Computed values

According to DFT-r2SCAN, Hf1 Nb2 O9 Pb3 in #65 ((001) in-plane biaxial strain of +0.5%) has a calculated band gap of 0.00 eV. At the PW91 level, B2 ScAg in Pm-3m shows a density of states within about 0.2 eV of the Fermi level of 0.849 states/eV per atom. At the DFT-PBE level, Nb1 Ru2 Ti1 in #225 shows a mean Fermi velocity of 3.250 10⁵ m/s, a Drude plasma energy (mean over directions) of 4.535 eV and a resistivity times mean free path, ρλ (mean over directions) of 9.737 10⁻¹⁶ Ω m². According to DFT-PBE, Hf1 S8 Zr3 in #215 (remark: doubtful: it includes the strain energy of another functional's geometry) has a formation energy of -1.35 eV per atom. At the PET-OMat-S (machine-learned potential) level, NbMo5N6 in P-3m1 (remark: without LO-TO splitting) shows a highest zone-center phonon of 555 cm⁻¹. According to revPBE, rhombohedral aluminum carbide ((0001) in-plane biaxial strain of +4.5%) has an electron effective mass of 0.29 electron masses. According to DFT-PBEsol, Al2CTe in R3m (+1.5% shear strain between [1-100] and [0001]) (remark: without LO-TO splitting) has a highest zone-center phonon of 686 cm⁻¹. According to DFT-PBE, O6 Sn1 Sr2 Ti1 in #123 has a calculated smallest direct gap of 3.204 eV. At the DFT-PBEsol level, Cl12 In1 K4 Ta1 in #166 ((0001) in-plane biaxial strain of +3%) shows a volume of 29.2 Å³ per atom. At the PBE+D3(BJ) level, NbWMo2S8 in P3m1 shows a lattice constant a of 3.186 Å, a lattice constant c of 24.02 Å, a density of 5.702 g/cm³, a mean distance to the nearest neighbour of 2.417 Å, a shortest distance from S to its first shell of neighbours of 2.406 Å and a longest distance from S to its first shell of neighbours of 2.442 Å. According to DFT-PBE, Hf2 N4 Ti1 Zr1 in #160 (+1.5% uniaxial deformation along [11-20]) has a density of states within about 0.2 eV of the Fermi level of 0.320 states/eV per atom. According to DFT-r2SCAN, BaB6 (barium hexaboride) in #221 ((111) in-plane biaxial strain of +3%) has a calculated smallest direct gap of 0.172 eV. At the PET-MAD-S 1.6 (machine-learned potential) level, Au2 Cu1 Sn1 in #99 (remark: without LO-TO splitting) shows a highest zone-center phonon of 184 cm⁻¹. According to DFT-r2SCAN, Hf1 O8 Ti1 V2 in #6 ((001) in-plane biaxial strain of -3%) has a calculated band gap of 0.00 eV. At the RPBE level, Al1 Bi4 In3 in #156 shows a volume of 40.1 Å³ per atom. According to PET-OMAD-S (machine-learned potential), Sb2 Ti1 Zn1 in #160 has a volume of 28.9 Å³ per atom.